PBEsol run on 6H-BaFeO3 (space group P63/mmc) finished: density of states within about 0.4 eV of the Fermi level = 0.258 states/eV per atom, spin polarisation near the Fermi level = -55.92 %, largest spin moment on one atom = 3.419 μB
r2SCAN+rVV10 run on Ni2SnSb (space group P-6m2), (11-20) surface, 7.8 Å film finished: density of states within about 0.2 eV of the Fermi level = 0.692 states/eV per atom
PBEsol+D3(BJ) run on HgZn₂Te₃ (space group Cc), (010) facet, 6.6 Å thick film finished: calculated smallest direct gap = 1.639 eV
r2SCAN+D3(BJ) run on GeBiTe₃ (space group P-31m), Pb_Bi, 1 of 6 replaced (remark: doubtful) finished: substitution energy = 0.0 eV
OFR2 run on SnGe4Se3Te2 (space group Cm), neutral Se vacancy (site 1 of 3), 30-atom cell finished: calculated widest gap near the Fermi level = 0.225 eV, calculated gap between filled and empty levels = 0.000 eV
HSE06 run on Au₄Cu₂Zn₃ (space group C2/m), (010) facet, 7.6 Å thick film finished: work function = 4.5 eV
LDA run on Pb₃S₂Se (space group Immm), (100) facet, 8.4 Å thick film finished: electron affinity = 3.7 eV
HSE06 run on In₃AlAs₃Sb (space group Pm), In_Sb⁰, 32-atom supercell (remark: doubtful) finished: calculated widest gap near the Fermi level = 0.396 eV, calculated gap between filled and empty levels = 0.396 eV